## (0 1 0) ZrCoGe surface (Pnma), 5.8 Å thick film
DFT-HSE06 results
electronic DOS in a window of about ±0.2 eV centered on the Fermi energy: 0.390 states/eV per atom